Simulation summary

With r2SCAN+rVV10, we obtain for O adsorbed on clean Nb(110), coverage 13.0 nm⁻² (periodic surface cell, 0.92 nm² in area) (remark: from a provisional projection) a mean O-Nb ICOHP (added O bonded to 3 Nb) of -4.33 eV and a mean O-Nb bond order ICOBI (added O bonded to 3 Nb) of 0.57.